Simulation summary

PBE predicts that a neutral Al monovacancy (V_Al) (site 1 of 3) in TiAl3O6 in R3 (40-atom simulation cell) (remark: doubtful) has a near-Fermi-level density of states (DOS, window half-width ≈ 0.4 eV) of 0.131 states/eV per atom and a spin polarization near the Fermi level of 72.92 %.
r2SCAN predicts that neutral antisite Al on the Ru sublattice (Al_Ru) in RuNiAl2 in P4/mmm (32-atom simulation cell) has a near-Fermi-level density of states (DOS, window half-width ≈ 0.4 eV) of 0.330 states/eV per atom.
PBEsol gives O substituting for N (next to 1 Hf, 1 Ti and 4 Zr) in HfZr2Ti2N5 in Cm (1 in 15) a near-Fermi-level density of states (DOS, window half-width ≈ 0.4 eV) of 0.375 states/eV per atom.
PBE gives TaNb2N3 in Amm2 a near-Fermi-level density of states (DOS, window half-width ≈ 0.4 eV) of 0.105 states/eV per atom.